KNaBaSn (F-43m, cubic)
functional: B1WC
V/N: 34.6 Å^3/atom

TiZn (P4/nmm, tetragonal)
functional: HSE
V/N: 15.6 Å^3/atom

La₂PdCuGe₂ (P-6m2, hexagonal), pressurized to 6 GPa
functional: GGA-PBEsol
V/N: 20.5 Å^3/atom

BeZn₃SeTe₃ (R3m, rhombohedral)
functional: PET-MAD-S 1.6+D3(BJ) (machine-learned potential)
V/N: 25.3 Å^3/atom

CdZn₄Se₂Te₃ (R3m, rhombohedral)
functional: r²SCAN
V/N: 27.4 Å^3/atom

TiAu₃ (P4/mmm, tetragonal)
functional: GGA-PBEsol
V/N: 16.6 Å^3/atom

La₂TeS (P6₃/mmc, hexagonal)
functional: r²SCAN
V/N: 29.8 Å^3/atom

Ag₂ZnSiS₄ (Pmn2₁, orthorhombic)
functional: r²SCAN
V/N: 20.8 Å^3/atom